Simulation summary

K$_{3}$DyAs$_{2}$O$_{8}$ in P-3m1 by hybrid DFT (HSE06) (remark: 4f levels left out) → theoretical electronic band gap 5.76 eV
GaTi$_{10}$Sb$_{6}$ (11-20) surface in P-31m by DFT (r2SCAN) → electron work function 4.31 eV